Calculated properties

WMo₃Se₆Te₂ (Cm), Br_Se defect (site 6 of 6), sublattice concentration 1/12 by N12 (remark: doubtful: it includes the strain energy of another functional's geometry) => substitution energy 1.51 eV
In6Al7 (R-3m), Hg substituting for In (16-fold site), 1 in 24 by PET-MAD-S 1.6 (machine-learned potential) => substitution energy 0.24 eV